Calculations on KAl₂(PO₄)₂F·4H₂O (Pba2) with r²SCAN+rVV10 shifted to the HSE06 gap yield a refractive index at 589 nm for light polarized along a of 1.54, a real part of the refractive index for E ∥ b at 589 nm of 1.54 and a refractive index for 589 nm light polarised parallel to the c-axis of 1.53. As measured, it has a refractive index of 1.528 (orthorhombic, at 589 nm, least principal value). With r²SCAN+rVV10, we obtain for Na₂UO₂Cl₄ (C2/m) an electron occupation of the 3p subshell per chlorine atom of 5.5 and a chlorine 3p band centre (filled states only, valence band top at zero) of -0.96 eV. Calculations on NaCu(SO₄)F (C2/c) with r²SCAN+U yield a theoretical E_gap of 2.5 eV. Calculations on Sr₂InSn (P4/mmm) with r2SCAN yield an interband imaginary permittivity ε″ at 3 eV of 7.7 and an interband imaginary permittivity ε″ at 5 eV of 3.9.